Computed values

Task: estimate the CHGNet 0.3.0 (machine-learned potential) result for AgZnNbO4 [I-4, No. 82].
Answer: polycrystalline shear modulus in the Voigt-Reuss-Hill approximation 4.13 GPa, E_Hill 11.97 GPa, elastic modulus C11 43.45 GPa, elastic modulus C12 34.41 GPa, elastic modulus C13 43.86 GPa and elastic modulus C33 59.30 GPa

Q: What does PBEsol give for TiNi4Si5 [P4/mmm, No. 123]?
A: The V/N is 11.6 A^3/atom.

Q: What does LDA give for a freestanding sheet of ordered SnSe0.5Te0.5 (in-plane strain: -2.4%, biaxial)?
A: The E_strained − E_unstrained is 13.85 meV atom⁻¹ and the average in-plane stress (tensile positive) is -4.033 N/m.

Task: estimate the HSE06 result for Ag3TlTiS4 [P-43m, No. 215].
Answer: V/N 26.4 A^3/atom

Task: estimate the PET-MAD-S 1.6+D3(BJ) (machine-learned potential) result for SiBr3At [Pmn2_1, No. 31].
Answer: polycrystalline shear modulus in the Voigt-Reuss-Hill approximation 4.41 GPa, E_Hill 10.79 GPa and Poisson's ratio (Voigt–Reuss–Hill average) 0.224

Task: estimate the PET-OMat-S (machine-learned potential) result for In6Al2O [Fm-3m, No. 225] (same cell size and shape as Sc6Al2O).
Answer: polycrystalline shear modulus in the Voigt-Reuss-Hill approximation 4.14 GPa, E_Hill 12.24 GPa, elastic modulus C11 100.8 GPa, elastic modulus C12 97.69 GPa, elastic modulus C44 7.72 GPa and Poisson's ratio (Voigt–Reuss–Hill average) 0.479

Task: estimate the vdW-DF2 result for TaTiW2 [Fm-3m, No. 225].
Answer: near-Fermi-level density of states (DOS, window half-width ≈ 0.2 eV) 1.303 states/eV per atom, average electron speed at the Fermi level 4.933 10⁵ m/s, polycrystalline shear modulus in the Voigt-Reuss-Hill approximation 53.90 GPa, E_Hill 148.2 GPa, elastic modulus C11 265.4 GPa and elastic modulus C12 162.0 GPa

Q: What does r2SCAN give for ordered Zn0.875Hg0.125Se0.875Te0.125 [P3m1, No. 156]?
A: The ρ is 5.729 g/cm^3, the mean NN distance is 2.477 Å, the a is 4.078 Å, the c lattice constant is 26.95 Å and the average distance from the Zn site to its 4 nearest neighbors is 2.492 Å.

Q: What does PBEsol give for YAuZn2Ge [I4mm, No. 107] (remark: without LO-TO splitting)?
A: The top zone-centre optical mode is 231 cm⁻¹.

Q: What does CAM-B3LYP give for Mg5SnS4Te2 [P3m1]?
A: The theoretical direct band gap is 4.495 eV.

Task: estimate the HSE06 result for chromium sulfide chloride (CrSCl) [Pmmn, No. 59] ((001) in-plane biaxial strain of +1%, no out-of-plane cell relaxation).
Answer: magnetic moment per atom 1.00 μB per atom

Task: estimate the MN12-SX result for ordered Mg0.5Cd0.5S0.75Se0.25 [C2, No. 5].
Answer: effective mass of electrons 0.23 m0

Task: estimate the SCAN result for Zr2Ru3NiSi2Ge [Amm2, No. 38] (remark: doubtful: it includes the strain energy of another functional's geometry).
Answer: ΔEf -0.67 eV per atom

Task: estimate the HISS result for Ba2Au3Pb4As [P-4m2, No. 115].
Answer: theoretical Eg 0.00 eV

Q: What does rev-vdW-DF2 give for La2CI2 [P-3m1, No. 164] (remark: without LO-TO splitting)?
A: The top zone-centre optical mode is 409 cm⁻¹.

Task: estimate the HSE06 result for NpAl3 [Pm-3m, No. 221] (uniaxially strained by +4.5% along [110]) (remark: not the ground state).
Answer: magnetic moment per atom 1.01 μB per atom

Task: estimate the rev-vdW-DF2 result for VZrS2Se2 [P-3m1, No. 164] (at a pressure of 1 GPa) (remark: doubtful: the average over energy may be far from the value at the Fermi level itself, and can even change the other way).
Answer: near-Fermi-level density of states (DOS, window half-width ≈ 0.2 eV) 0.353 states/eV per atom and spin polarization near EF 43.77 %

Q: What does r2SCAN give for CoNi5 [P4/mmm]?
A: The V/N is 10.5 A^3/atom.

Q: What does r2SCAN give for BeMgO2 [I-42d, No. 122]?
A: The ΔEf is -2.88 eV per atom.

Task: estimate the r2SCAN+rVV10 result for CoPtSe4 [P2/c, No. 13].
Answer: near-Fermi-level density of states (DOS, window half-width ≈ 0.4 eV) 0.348 states/eV per atom and E − E(P2/m ordering) -1.568 meV atom⁻¹

Task: estimate the HSE06 result for ordered Cd0.4Hg0.2Zn0.4Te [R3m, No. 160].
Answer: theoretical Eg 1.12 eV

Task: estimate the HSE06 result for ordered Sc0.6Al0.4N [I-4m2, No. 119].
Answer: theoretical Eg 3.22 eV

Q: What does LDA give for LiCaCl3 [Cmc2_1, No. 36] ([001]–[010] shear strain: +2.25%)?
A: The E_strained − E_unstrained is 0.455 meV atom⁻¹ and the shear stress is 0.313 GPa.

Q: What does r2SCAN give for CoCu2Al4 [C2/m, No. 12]?
A: The near-Fermi-level density of states (DOS, window half-width ≈ 0.2 eV) is 0.455 states/eV per atom.